Simulation summary

Ru growth on Ru(0001) by thermal ALD, half-cycle A: RuH2(PF3)4, half-cycle B: N2O (doses: 10 Pa for 2 s then 100 Pa for 10 s, with 5 s purges) was studied in a mean-field microkinetic model on r²SCAN+rVV10//rev-vdW-DF2 (worse than guessing on published processes) (remark: this model missed its lab check; no growth of Ru, with solid RuO2 favoured; that may be false, as this functional puts deposition too far uphill), where its net Ru loading per cycle at T = 300 °C equals 0.00 atoms/nm².